Simulation summary

| Compound | Symmetry | Theory | Result |
|---|---|---|---|
| (110)-oriented tetragonal TiSnO3 surface | I4/m | DFT-r2SCAN | ionization energy 5.49 eV |
| (110)-oriented monoclinic Tl2PdAs4Se6S2 surface | Cm | r²SCAN+rVV10 | surface energy 0.21 J/m2 |